Formula	Symmetry	Case	Functional	Result	lab value
Ru₂InSb₅	P2₁, monoclinic	-	r²SCAN+rVV10	calculated Eg (direct) 0.20 eV	-
CsFeMoO₅	P2₁, monoclinic	-	hybrid DFT (HSE06)	calculated Eg (direct) 4.25 eV; calculated density 3.29 g cm⁻³; ΔE vs. competing phases 20 meV/atom	-
MgTaN₂	Pnma, orthorhombic	spin polarisation off	DFT (r2SCAN)	calculated Eg (direct) 0.72 eV	-
AgTiVO5	P21/m	no spin	DFT (r2SCAN)	calculated Eg (direct) 1.58 eV	-
SrMnRuO₅	C2, monoclinic	-	hybrid DFT (HSE06)	calculated Eg (direct) 2.13 eV	-
AlSbO4	Cmmm	-	hybrid DFT (HSE06)	calculated Eg (direct) 3.82 eV	-
GaGeF₇	Pnna, orthorhombic	-	r²SCAN+rVV10	calculated Eg (direct) 5.62 eV	-
NaMoO2	C2/m	-	hybrid DFT (HSE06)	calculated Eg (direct) 1.85 eV; calculated density 5.76 g cm⁻³; ΔE vs. competing phases 73 meV/atom	-
HgZnF₄	P2/c, monoclinic	-	hybrid DFT (HSE06)	calculated Eg (direct) 3.96 eV; calculated E_gap with SO coupling 3.71 eV	-
NaInS₂	P-4m2, tetragonal	-	hybrid DFT (HSE06)	calculated Eg (direct) 2.65 eV; calculated E_gap with SO coupling 2.63 eV; calculated density 3.14 g cm⁻³; ΔE vs. competing phases 25 meV/atom	NaInS2 (R-3m): band gap 2.3 eV
SrZnNiO₃	Pmmn, orthorhombic	-	r²SCAN+U	calculated Eg (direct) 2.30 eV	-
MgCdZn₂O₄	I-42m, tetragonal	-	hybrid DFT (HSE06)	calculated Eg (direct) 2.48 eV; calculated E_gap with SO coupling 2.48 eV	-